DFT results

At the HISS level, Na2InGaS4 (I-4) (on the lattice of Na2InGaSe4) shows a theoretical direct band gap of 3.417 eV.
At the MACE-MPA-0 (machine-learned potential) level, YCuMnGe2 (I-4m2) (+1.5% uniaxial strain along [110]) shows a V/N of 18 A^3/atom.
According to HSE06, CoB (Pnma) (+3% biaxial strain in the (010) plane) (remark: without LO-TO splitting) has a top zone-centre optical mode of 768 1/cm.
According to LDA, YScCS (P6_3mc) has a V/N of 16 A^3/atom.
At the PBEsol level, YRhTe (F-43m) shows a K0 of 110 GPa.
At the PBEsol level, CaSiN2 (I-42d) shows a low-frequency dielectric constant of 15.
At the MS-PBEl level, TaNb2Si2C5 (P3m1) shows a mean density of states in a window of roughly ±0.2 eV centred on EF of 0.306 states/eV per atom.
According to PBEsol+SOC, TiCo3Ga4 (P4/mmm) has a mean density of states in a window of roughly ±0.2 eV centred on EF of 0.503 states/eV per atom.
According to PBEsol, Na2YAgI5Br (P1) has a mean high-frequency relative permittivity of 3.986 and a static refractive index n(0) averaged over directions of 1.996.
At the PBEsol level, Cd5ZnS4Te2 (P3m1) shows a Hill shear modulus of 15.28 GPa, a Hill Young's modulus EH of 41.80 GPa, an elastic modulus C11 of 71.59 GPa, an elastic modulus C12 of 42.71 GPa, an elastic modulus C13 of 39.27 GPa and an elastic modulus C33 of 92.46 GPa.
According to optB88-vdW, In3P2As (P-3m1) (+0.5% uniaxial strain along [0001]) has a mean density of states in a window of roughly ±0.2 eV centred on EF of 0.515 states/eV per atom.
At the MACE-MPA-0 (machine-learned potential) level, Li2B2ZrO6 (R-3m) (remark: without LO-TO splitting) shows a top zone-centre optical mode of 1179 1/cm.
According to PBEsol, RbCsTl2BrCl3 (Pm) has a Hill shear modulus of 7.24 GPa, a Hill Young's modulus EH of 19.21 GPa, a Hill-averaged Poisson ratio of 0.326, a polycrystalline longitudinal sound velocity of 2.444 km s⁻¹ and a vt (polycrystal) of 1.241 km s⁻¹.
According to MACE-MPA-0 (machine-learned potential), In4GaAlP2As4 (P1) has a polycrystalline longitudinal sound velocity of 4.486 km s⁻¹, a vt (polycrystal) of 2.378 km s⁻¹ and a Debye temperature (elastic) of 265.5 K.
At the PBEsol level, K3Br2Cl (Cmcm) (remark: without LO-TO splitting) shows a top zone-centre optical mode of 160 1/cm.
At the r²SCAN+SOC level, SnGe2C (R3m) (at 6 GPa) shows a theoretical bandgap of 0.0 eV.
According to OFR2, B19 MoRh has a mean density of states in a window of roughly ±0.2 eV centred on EF of 0.775 states/eV per atom and an avg. Fermi velocity vF of 5.081 10⁵ m/s.
At the r²SCAN+rVV10 level, TiMo3S5Se3 (P3m1) shows a K0 of 48 GPa.
At the r²SCAN+rVV10 level, Zr4VCr3Ge4 (C2/m) (remark: doubtful: the run may have ended in a false, metastable or unconverged electronic or spin state) shows a spin polarization near the Fermi level of 20.03 % and a max. atomic spin moment ms of 3.331 μ_B.
According to PET-OMat-S (machine-learned potential), BeZnS2 (P-4m2) (-1.5% biaxial strain in the (001) plane) has an elastic strain energy of 2.963 meV/atom and an average in-plane stress (tensile positive) of -1.867 GPa.
At the PET-MAD-S 1.6+D3(BJ) (machine-learned potential) level, BaNbBiO6 (P312) shows a K0 of 85 GPa.
According to BLYP, Hf10PbSi (C2/m) (on the lattice of Ti10PbSi) has a theoretical bandgap of 0.0 eV.
According to MVS, Rb2GeF4Br2 (I4/mmm) (remark: doubtful) has a hole effective mass (harmonic mean over directions) of 3.621 m_0.
At the MACE-MPA-0 (machine-learned potential) level, Rb3GaP2O8 (C2/m) shows a min. optical phonon freq. at Γ (imag. as negative) of 58.84 1/cm.
According to PBEsol, ZrAuZn4 (P6/mmm) has a V/N of 16 A^3/atom.
At the N12 level, LuIr (P6_3/mmc) (+2.4% uniaxial strain along [0001]) shows a mean density of states in a window of roughly ±0.2 eV centred on EF of 0.960 states/eV per atom, an avg. Fermi velocity vF of 3.215 10⁵ m/s, an elastic strain energy of 2.434 meV/atom and a σ_uniaxial (tensile > 0) of 1.292 GPa.
At the r²SCAN+rVV10+SOC level, PbCaF4 (I4_1/amd) shows a conduction-band effective mass of 1.14 m_0.
According to r2SCAN, MgCd5S6 (Cm) (-3.6% biaxial strain in the (010) plane) has a min. optical phonon freq. at Γ (imag. as negative) of 39.58 1/cm, a mean high-frequency relative permittivity of 5.162 and a static refractive index n(0) averaged over directions of 2.272.
At the MACE-MPA-0 (machine-learned potential) level, BaLa2YRu (P4/mmm) shows an elastic modulus C44 of 15.20 GPa, a Hill-averaged Poisson ratio of 0.322, a polycrystalline longitudinal sound velocity of 3.451 km s⁻¹, a vt (polycrystal) of 1.767 km s⁻¹ and a Debye temperature (elastic) of 178.2 K.
At the HISS level, RhTeS2 (C2/m) (+2.4% biaxial strain in the (001) plane, other dimensions held) shows a theoretical bandgap of 0.0 eV.
At the r2SCAN level, RbLiSe (P4/nmm) shows a highest Γ-point phonon frequency of the simulation cell of 357.3 1/cm.
At the r2SCAN level, Sn3NO4F3 (R3) (at 5 GPa) shows a V/N of 15 A^3/atom.